First-principles data

As3SeS2Cl3 (R3, rhombohedral) | r2SCAN-L | computed E_gap: 1.3 eV
CaMgGe2P4 (I-4) | HSE06 | atomic volume: 23 A^3/atom
Ta2NbAl5 intermetallic (I4/mmm, tetragonal) | HSE06 | near-Fermi-level density of states (DOS, window half-width ≈ 0.2 eV): 0.274 states/eV per atom
titanium platinum silicide (TiPtSi) (P-62m, hexagonal) | PBEsol | bulk elastic modulus: 205 GPa
calcium magnesium titanium oxide (CaMgTi4O8) (Amm2, orthorhombic) | HSE06 (remark: doubtful) | computed lowest direct band-gap energy E_dir: 0.975 eV
Au4AgSn intermetallic (C2/m, monoclinic) | PET-MAD-S 1.6 (machine-learned potential) | bulk elastic modulus: 100 GPa
indium gallium aluminum nitride (In3Ga4AlN8) (Pm, monoclinic) | TASK | E_onset (α = 10 μm⁻¹): 3.596 eV | R(589 nm): 17.75 % | n at 589 nm: 2.443 | imaginary part of the refractive index at 589 nm: 0.162 | n at 193 nm: 2.427 | imaginary part of the refractive index at 193 nm: 0.963
InIrF6 (R-3) | LDA | atomic volume: 12 A^3/atom